Computed values

DFT-PBEsol predicts that a (11-20)-oriented surface of CsNaPH (space group P3m1, no. 156) (film thickness 20.3 Å) has a γ_surf of 0.35 J/m².
DFT-PBEsol predicts that a (100)-oriented surface of Ag8In3 (space group C2/m, no. 12) (film thickness 4.5 Å) has a γ_surf of 1.05 J/m².
optB88-vdW gives the (110) surface of ZnSiSb2 (space group I-42d) (8.5 Å film) (remark: doubtful: it includes the strain energy of another functional's geometry) a γ_surf of 0.63 J/m².
hybrid DFT (HSE06) gives a (110)-oriented surface of V2AuS4 (space group Imm2, no. 44) (film thickness 9.2 Å) (remark: doubtful: it includes the strain energy of another functional's geometry) a γ_surf of 0.83 J/m².
DFT (r2SCAN) gives a (100)-oriented surface of Cs3NaTe4 (space group Immm, no. 71) (film thickness 8.6 Å) a γ_surf of 0.23 J/m².
DFT-PBEsol gives a (100)-oriented surface of CeRuAsO (space group P4/nmm, no. 129) (film thickness 4.1 Å) a γ_surf of 1.45 J/m².
DFT-PBEsol predicts that a (110)-oriented surface of BaCaAu2 (space group P4/mmm, no. 123) (film thickness 5.3 Å) has a γ_surf of 0.55 J/m².
hybrid DFT (HSE06) predicts that the (100) surface of RhCu3 (space group I4/mmm) (3.7 Å film) (remark: doubtful: it includes the strain energy of another functional's geometry) has a γ_surf of 1.63 J/m².
DFT (r2SCAN) gives a (10-10)-oriented surface of GdCuIn (space group P-62m, no. 189) (film thickness 6.4 Å) a γ_surf of 1.33 J/m².
DFT-PBEsol gives a (100)-oriented surface of SrPt2Zn4 (space group P42/mnm, no. 136) (film thickness 11.5 Å) a γ_surf of 1.41 J/m².
BEEF-vdW gives a (10-11)-oriented surface of Ir3Cu2 (space group R-3m, no. 166) (film thickness 4.6 Å) (remark: doubtful: it includes the strain energy of another functional's geometry) a γ_surf of 2.39 J/m².
MS0 predicts that the (110) surface of Sc2NiIn (space group P4/mmm) (11.2 Å film) (remark: doubtful: it includes the strain energy of another functional's geometry) has a γ_surf of 1.25 J/m².